First-principles data

TiTa2B2 [P4/mbm], (001) surface by r²SCAN -> surface energy per unit area 3.46 J/m2
Pd8Se [I4/mmm, No. 139], (110) face by r²SCAN -> surface energy per unit area 1.21 J/m2
Sr3AsN [Pm-3m], (110) surface by r²SCAN (remark: may be polar) -> surface energy per unit area 1.31 J/m2
AgZnInTe3 [C2221, No. 20], (011) face by r²SCAN -> surface energy per unit area 0.29 J/m2
Pd4Au3Ga [I4/mmm, No. 139], (116) face by r²SCAN -> surface energy per unit area 1.34 J/m2
Hf3Ti2Sb3 [P63/mcm], (11-20) surface by r²SCAN -> surface energy per unit area 1.29 J/m2
Ta3B2 [P4/mbm, No. 127], (211) face by r²SCAN -> surface energy per unit area 3.44 J/m2
ScPd7Si2 [I4/mmm, No. 139], (105) face by r²SCAN -> surface energy per unit area 1.65 J/m2
α-AgGaO2 [R-3m, No. 166], (01-12) face by r2SCAN+U -> surface energy per unit area 0.82 J/m2
Co2Pt3 [I4/mmm, No. 139], (107) face by r²SCAN -> surface energy per unit area 1.86 J/m2
Sr3Ga2O6 [R3c, No. 161], (01-12) face by r²SCAN (remark: perhaps lowered by a distortion) -> surface energy per unit area 1.01 J/m2
AcTiO3 [Pm-3m, No. 221], (100) face by r2SCAN+rVV10 -> surface energy per unit area 1.43 J/m2